Simulation summary

Calculations on BiGeTe3(0001) surface (R-3) with r2SCAN+D4 yield an ionisation energy of 5.25 eV. With r2SCAN+D4, we obtain for Ga2AlTe3(20-1) surface (C2/m) an ionisation energy of 5.21 eV.